cubic AsGa$_4$P$_3$ (P-43m) | RPBE (remark: doubtful: it includes the strain energy of another functional's geometry) | energy of mixing from GaAs and GaP in the F-43m structure 7.334 meV/atom